Computed values

When the etch step (*Si)2(*SiH)SiF + HF(g) + HF(g) → (*Si)2SiF2 + *SiH2 + HF(g) (HF breaking the Si-Si dimer bond, with a second HF as the proton's relay) on H-terminated Si(100)-(2×1), one H per dimer atom (in-plane supercell area: 1.18 nm2) is calculated with transition-state theory on RPBE//r2SCAN+rVV10 (remark: r2SCAN+rVV10 missed its lab check on barriers), the log10 of the rate constant (s⁻¹) from the adsorbed state at 25 °C is -12.2.